When Cd4HgS2Se3 in R3m is calculated with DFT-PBEsol, the G_VRH is 15.63 GPa, the Young's modulus E in the Hill approximation is 42.87 GPa, the C11 is 81.32 GPa, the C12 is 44.86 GPa, the C13 is 39.86 GPa and the C33 is 86.91 GPa.
We ran DFT-r2SCAN on Pb3STe2 in C2/m and found that its G_VRH is 27.07 GPa, its Young's modulus E in the Hill approximation is 68.02 GPa, its Hill-averaged Poisson ratio is 0.256, its longitudinal sound speed in the polycrystalline material is 3.237 km/s, its polycrystalline shear wave velocity is 1.853 km/s and its Debye temperature derived from elastic moduli is 193.2 K.
We ran DFT (LDA) on Zn₃CuS₄ in P-43m and found that its G_VRH is 25.10 GPa, its Young's modulus E in the Hill approximation is 68.79 GPa, its E_mix (ref. ZnS and CuS, both F-43m) is 46.88 meV atom⁻¹, its Hill-averaged Poisson ratio is 0.370, its longitudinal sound speed in the polycrystalline material is 5.268 km/s and its polycrystalline shear wave velocity is 2.392 km/s.
We ran PET-OMat-S (machine-learned potential) on MnPdCo₅Ni in Amm2 and found that its G_VRH is 69.47 GPa, its Young's modulus E in the Hill approximation is 177.8 GPa, its frequency of the highest optical mode at Γ in the computed cell is 271.1 cm⁻¹, its E_mix (ref. MnPdNi₆ and MnPdCo₆, both P-6m2) is 2.300 meV atom⁻¹, its Hill-averaged Poisson ratio is 0.280 and its longitudinal sound speed in the polycrystalline material is 4.989 km/s.
When MnFeAu₄Pd₃ in Cm is calculated with PET-OMat-S (machine-learned potential), the G_VRH is 39.89 GPa, the Young's modulus E in the Hill approximation is 109.1 GPa, the frequency of the highest optical mode at Γ in the computed cell is 179.4 cm⁻¹, the E_mix (ref. Mn₂Au₄Pd₃ and Fe₂Au₄Pd₃, both C2/m) is 1.040 meV atom⁻¹, the Hill-averaged Poisson ratio is 0.368 and the longitudinal sound speed in the polycrystalline material is 3.696 km/s.
When LiCu₂AgCl₄ in I-4 is calculated with PET-OMAD-S (machine-learned potential), the G_VRH is 3.28 GPa, the Young's modulus E in the Hill approximation is 9.59 GPa, the frequency of the highest optical mode at Γ in the computed cell is 324.3 cm⁻¹, the E_mix (ref. LiAg₃Cl₄ and LiCu₃Cl₄, both I-42m) is 2.769 meV atom⁻¹, the Hill-averaged Poisson ratio is 0.461 and the longitudinal sound speed in the polycrystalline material is 3.404 km/s.
We ran PET-OMAD-S (machine-learned potential) on ordered Mg₀.₆Cd₀.₂Zn₀.₂S₀.₆Se₀.₄ in Cm and found that its G_VRH is 17.61 GPa, its Young's modulus E in the Hill approximation is 47.80 GPa, its frequency of the highest optical mode at Γ in the computed cell is 347.5 cm⁻¹, its E_mix (ref. Cd₄ZnS₃Se₂ and Mg₄ZnS₃Se₂, both Cm) is 5.174 meV atom⁻¹, its Hill-averaged Poisson ratio is 0.357 and its longitudinal sound speed in the polycrystalline material is 4.714 km/s.
When NbV₂W₉ in Immm is calculated with DFT-r2SCAN, the G_VRH is 124.9 GPa, the Young's modulus E in the Hill approximation is 327.2 GPa, the E_mix (ref. VW₃ and NbW₃, both Fm-3m) is 9.695 meV atom⁻¹, the Hill-averaged Poisson ratio is 0.310, the longitudinal sound speed in the polycrystalline material is 5.257 km/s and the polycrystalline shear wave velocity is 2.759 km/s.
We ran MACE-MPA-0 (machine-learned potential) on Sc₅RhAg₄ in P4/mmm and found that its G_VRH is 31.29 GPa, its Young's modulus E in the Hill approximation is 82.49 GPa, its C11 is 99.97 GPa, its C12 is 59.84 GPa, its C13 is 61.95 GPa and its C33 is 114.2 GPa.
We ran DFT-HSE06 on Ba₂Sr₂P₂O in I4/mmm and found that its G_VRH is 32.04 GPa, its Young's modulus E in the Hill approximation is 79.24 GPa, its C11 is 107.9 GPa, its C12 is 23.56 GPa, its C13 is 24.20 GPa and its C33 is 92.55 GPa.
We ran PET-OMat-S (machine-learned potential) on Al₃Sc₆In₂GaN₁₂ in P-1 and found that its G_VRH is 114.0 GPa, its Young's modulus E in the Hill approximation is 287.6 GPa, its frequency of the highest optical mode at Γ in the computed cell is 677.5 cm⁻¹, its E_mix (ref. AlSc₂InN₄ and AlSc₂GaN₄, both P2/m) is 5.683 meV atom⁻¹, its Hill-averaged Poisson ratio is 0.261 and its longitudinal sound speed in the polycrystalline material is 8.244 km/s.
When Hf₂CoSi₂ in C2/m is calculated with PET-OMat-S (machine-learned potential), the G_VRH is 98.56 GPa, the Young's modulus E in the Hill approximation is 247.0 GPa, the Hill-averaged Poisson ratio is 0.253, the longitudinal sound speed in the polycrystalline material is 5.442 km/s, the polycrystalline shear wave velocity is 3.128 km/s and the Debye temperature derived from elastic moduli is 414.3 K.
We ran MACE-MPA-0 (machine-learned potential) on LaCoBN in P4/nmm and found that its G_VRH is 63.18 GPa, its Young's modulus E in the Hill approximation is 165.3 GPa, its C11 is 229.8 GPa, its C12 is 124.7 GPa, its C13 is 94.27 GPa and its C33 is 212.6 GPa.
We ran PET-OMat-S (machine-learned potential) on TaW₃Mo₄ in P2/m and found that its G_VRH is 115.3 GPa, its Young's modulus E in the Hill approximation is 301.6 GPa, its frequency of the highest optical mode at Γ in the computed cell is 251.0 cm⁻¹, its Hill-averaged Poisson ratio is 0.307, its longitudinal sound speed in the polycrystalline material is 5.385 km/s and its polycrystalline shear wave velocity is 2.840 km/s.
We ran PET-OMAD-S (machine-learned potential) on ordered Pb₂SnMgTe₁.₅S₂.₅ in P1 and found that its G_VRH is 16.16 GPa, its Young's modulus E in the Hill approximation is 40.85 GPa, its frequency of the highest optical mode at Γ in the computed cell is 276.1 cm⁻¹, its E_mix (ref. Pb₂SnMgTe₄ and Pb₂SnMgS₄, both C2/m) is 58.16 meV atom⁻¹, its Hill-averaged Poisson ratio is 0.264 and its longitudinal sound speed in the polycrystalline material is 2.806 km/s.
When KTlSe₃ in Cmc2₁ is calculated with PET-MAD-S 1.6+D3(BJ) (machine-learned potential), the G_VRH is 11.72 GPa, the Young's modulus E in the Hill approximation is 29.68 GPa, the Hill-averaged Poisson ratio is 0.266, the longitudinal sound speed in the polycrystalline material is 2.588 km/s, the polycrystalline shear wave velocity is 1.462 km/s and the Debye temperature derived from elastic moduli is 157.4 K.
We ran PET-OMAD-S (machine-learned potential) on HfSiGe₅C₇ in Cm and found that its G_VRH is 100.0 GPa, its Young's modulus E in the Hill approximation is 251.7 GPa, its frequency of the highest optical mode at Γ in the computed cell is 795.4 cm⁻¹, its E_mix (ref. HfSi₆C₇ and HfGe₆C₇, both Imm2) is 7.978 meV atom⁻¹, its Hill-averaged Poisson ratio is 0.258 and its longitudinal sound speed in the polycrystalline material is 6.954 km/s.
When ordered In₀.₅Al₀.₅Sb in P3m1 is calculated with DFT-PBEsol, the G_VRH is 24.11 GPa, the Young's modulus E in the Hill approximation is 61.93 GPa, the C11 is 82.99 GPa, the C12 is 33.49 GPa, the C13 is 24.99 GPa and the C33 is 97.91 GPa.
When MgPt₅Pd₂ in I4/mmm is calculated with SevenNet-0 (machine-learned potential), the G_VRH is 43.50 GPa, the Young's modulus E in the Hill approximation is 121.0 GPa, the C11 is 219.8 GPa, the C12 is 170.6 GPa, the C13 is 167.6 GPa and the C33 is 211.4 GPa.
When Pd₃AuCu in C2/c is calculated with SevenNet-0 (machine-learned potential), the G_VRH is 31.85 GPa, the Young's modulus E in the Hill approximation is 89.74 GPa, the Hill-averaged Poisson ratio is 0.409, the longitudinal sound speed in the polycrystalline material is 4.055 km/s, the polycrystalline shear wave velocity is 1.592 km/s and the Debye temperature derived from elastic moduli is 216.3 K.
We ran PET-OMAD-S (machine-learned potential) on NbV₂Mo in P4/mmm and found that its G_VRH is 33.36 GPa, its Young's modulus E in the Hill approximation is 94.24 GPa, its C11 is 273.6 GPa, its C12 is 143.1 GPa, its C13 is 129.8 GPa and its C33 is 263.5 GPa.
When Ag₇AuAl₂Sb in Cm is calculated with PET-OMAD-S (machine-learned potential), the G_VRH is 23.52 GPa, the Young's modulus E in the Hill approximation is 65.52 GPa, the Hill-averaged Poisson ratio is 0.393, the longitudinal sound speed in the polycrystalline material is 3.655 km/s, the polycrystalline shear wave velocity is 1.537 km/s and the Debye temperature derived from elastic moduli is 200.9 K.
We ran PET-MAD-S 1.6+D3(BJ) (machine-learned potential) on WMoSSe3 in Pm and found that its G_VRH is 34.51 GPa, its Young's modulus E in the Hill approximation is 83.51 GPa and its Hill-averaged Poisson ratio is 0.210.
When Cs5F4Cl in C2/m is calculated with PET-MAD-S 1.6 (machine-learned potential), the G_VRH is 9.13 GPa, the Young's modulus E in the Hill approximation is 23.71 GPa, the Hill-averaged Poisson ratio is 0.298, the longitudinal sound speed in the polycrystalline material is 2.714 km/s, the polycrystalline shear wave velocity is 1.456 km/s and the Debye temperature derived from elastic moduli is 155.9 K.
We ran SevenNet-l3i5 (machine-learned potential) on V₄Fe₄Ir₅ in I4/m and found that its G_VRH is 69.27 GPa, its Young's modulus E in the Hill approximation is 189.5 GPa, its C11 is 292.6 GPa, its C12 is 231.0 GPa, its C13 is 217.0 GPa and its C33 is 254.1 GPa.
When ordered SrPt₄Sb₂.₅P₃.₅ in P1 is calculated with PET-OMat-S (machine-learned potential), the G_VRH is 48.43 GPa, the Young's modulus E in the Hill approximation is 127.2 GPa, the frequency of the highest optical mode at Γ in the computed cell is 365.8 cm⁻¹, the E_mix (ref. SrPt₄Sb₆ and SrPt₄P₆, both C2/c) is 63.30 meV atom⁻¹, the Hill-averaged Poisson ratio is 0.313 and the longitudinal sound speed in the polycrystalline material is 4.353 km/s.
We ran PET-OMAD-S (machine-learned potential) on Nb₁₂TaMo₃ in Amm2 and found that its G_VRH is 33.24 GPa, its Young's modulus E in the Hill approximation is 93.50 GPa, its frequency of the highest optical mode at Γ in the computed cell is 233.4 cm⁻¹, its E_mix (ref. Nb₃Mo and Nb₃Ta, both I4/mmm) is -2.019 meV atom⁻¹, its Hill-averaged Poisson ratio is 0.406 and its longitudinal sound speed in the polycrystalline material is 4.678 km/s.
When Zr₂ZnSi in Amm2 is calculated with PET-OMat-S (machine-learned potential), the G_VRH is 72.24 GPa, the Young's modulus E in the Hill approximation is 180.3 GPa, the Hill-averaged Poisson ratio is 0.248, the longitudinal sound speed in the polycrystalline material is 5.913 km/s, the polycrystalline shear wave velocity is 3.422 km/s and the Debye temperature derived from elastic moduli is 427.1 K.
When Fe₇Pt₆ in R-3m is calculated with PET-OMat-S (machine-learned potential), the G_VRH is 73.86 GPa, the Young's modulus E in the Hill approximation is 198.5 GPa, the C11 is 299.2 GPa, the C12 is 146.3 GPa, the C13 is 149.2 GPa and the C33 is 455.4 GPa.
When Nb₄Mn₅Al in P4/mmm is calculated with MACE-MPA-0 (machine-learned potential), the G_VRH is 83.80 GPa, the Young's modulus E in the Hill approximation is 219.9 GPa, the C11 is 329.7 GPa, the C12 is 134.0 GPa, the C13 is 122.2 GPa and the C33 is 338.2 GPa.
When SrInSnH in P3m1 is calculated with PET-OMAD-S+D3(BJ) (machine-learned potential), the G_VRH is 22.25 GPa, the Young's modulus E in the Hill approximation is 56.55 GPa, the C11 is 97.95 GPa, the C12 is 37.51 GPa, the C13 is 26.74 GPa and the C33 is 38.70 GPa.
We ran PET-OMAD-S (machine-learned potential) on Ti₂Ta₂C₃ in C2/m and found that its G_VRH is 138.6 GPa, its Young's modulus E in the Hill approximation is 342.3 GPa, its Hill-averaged Poisson ratio is 0.235, its longitudinal sound speed in the polycrystalline material is 6.361 km/s, its polycrystalline shear wave velocity is 3.743 km/s and its Debye temperature derived from elastic moduli is 541.9 K.